{"formula": "tetragonal PbTiO3", "case": "electron carriers", "xc": "HSE06+SOC", "Seebeck coefficient at 300 K (doping 1e+18 per cm³) [μV/K]": -605, "Seebeck coefficient at 300 K (doping 1e+19 per cm³) [μV/K]": -407, "Seebeck coefficient at 300 K (doping 1e+20 per cm³) [μV/K]": -210, "Seebeck coefficient at 300 K (doping 1e+21 per cm³) [μV/K]": -45}
{"formula": "Li4NH", "sg": "I4_1/a, #88", "case": "p-type carriers", "xc": "r2SCAN+SOC", "Seebeck coefficient at 300 K (doping 1e+18 per cm³) [μV/K]": 755, "Seebeck coefficient at 300 K (doping 1e+19 per cm³) [μV/K]": 556, "Seebeck coefficient at 300 K (doping 1e+20 per cm³) [μV/K]": 358, "Seebeck coefficient at 300 K (doping 1e+21 per cm³) [μV/K]": 163}